LuLiK₂As₂ in Ibam, No. 72 was studied in r2SCAN+rVV10, where its me*[001] equals 0.53 m0, its electron effective mass along [100] equals 1.8 m0 and its me*[010] equals 6.3 m0.

Within r2SCAN+rVV10, Sn₂InLaBr₈ in P2/m, No. 10 is found to have a me*[010] of 0.35 m0, a me* (9° from [001]) of 2.0 m0 and an electron effective mass at 9° from the normal to the bc plane of 12 m0.

Pt₂RbS₃ in R3̄m, No. 166 was studied in r2SCAN, where its electron effective mass in the ab plane equals 0.43 m0 and its me*[001] equals 1.3 m0.

AuYO₃ in Pbcm, No. 57 was studied in r2SCAN, where its me*[001] equals 1.0 m0, its me*[010] equals 5.0 m0 and its electron effective mass along [100] equals 9.7 m0.

Within r2SCAN+rVV10, PuHBr₂ in P6₃/mmc, No. 194 is found to have an electron effective mass in the ab plane of 21 m0.

RhAcTeO₆ in P312, No. 149 was studied in r2SCAN, where its electron effective mass in the ab plane equals 1.6 m0 and its me*[001] equals 3.9 m0.

LaRhO3 in Pnma was studied in r2SCAN, where its me*[001] equals 1.5 m0, its electron effective mass along [100] equals 1.6 m0 and its me*[010] equals 9.3 m0.

Within r2SCAN+U, monoclinic CrLi₃F₆ is found to have an electron mass 7° off the [101̄] direction of 42 m0.

Within r2SCAN+rVV10, SbI5Cl6 in P-1 is found to have an effective mass of electrons (21° from the normal to the a–c plane) of 0.98 m0, an electron mass 22° off the [11̄1] direction of 1.8 m0 and a me* (18° from [001]) of 3.4 m0.

Within r2SCAN+U, VUCeO₆ in P3̄1c, No. 163 is found to have an electron effective mass in the ab plane of 26 m0.

C₁₁H₁₁ClN₂O₆S in P1̄, No. 2 was studied in r2SCAN+rVV10, where its electron mass 15° off the [111] direction equals 4.6 m0, its electron effective mass at 29° from the normal to the bc plane equals 7.2 m0 and its effective mass of electrons (30° from the normal to the a–c plane) equals 27 m0.

SnLi₂Cs₂Br₆ in C2/m, No. 12 was studied in r2SCAN+rVV10, where its electron mass 2° off the ab-plane normal equals 0.51 m0, its me*[010] equals 0.60 m0 and its electron effective mass along a direction 2° from [100] equals 1.4 m0.

yttrium orthoborate in Cmcm, No. 63 was studied in r2SCAN, where its me*[001] equals 1.3 m0, its me*[010] equals 1.7 m0 and its electron effective mass along [100] equals 10 m0.

Within r2SCAN, Ba3Cu2O5 in Immm is found to have a me*[010] of 2.6 m0 and a me*[001] of 44 m0.

Within r2SCAN, Sr₂Sc₂B₄O₁₁ in P1̄, No. 2 is found to have an effective mass of electrons (3° from the normal to the a–c plane) of 5.4 m0, a me* (26° from [001]) of 22 m0 and an electron effective mass along a direction 26° from [100] of 40 m0.

Within r2SCAN+rVV10, Sn₂MnLi₄Se₇ in Cc, No. 9 is found to have an electron mass 4° off the [101̄] direction of 0.62 m0, an electron mass 25° off the [101] direction of 0.77 m0 and a me*[010] of 0.81 m0.